First-principles data

formula  symmetry  theory  remark  result
MgLa2Y  P4mm  HSE06  -  B0 30 GPa
monoclinic YIn5O9  Cm, monoclinic  r2SCAN+D3(BJ)-ATM  doubtful: it includes the strain energy of another functional's geometry  ΔHf -2.14 eV/atom